| Compound | Theory | Remark | Reaction energy with each species adsorbed separately [eV] |
|---|---|---|---|
| CH3C(C)C(CH2)CH3* → CH3C(C)C(CH)CH3* + H* on Ru(0001) | optB88-vdW//rev-vdW-DF2 | not checked against measurements | -0.47 |
| the reaction SiH2OH* → SiHOH* + H* on Mo(110) | rev-vdW-DF2 | not checked against measurements | -0.43 |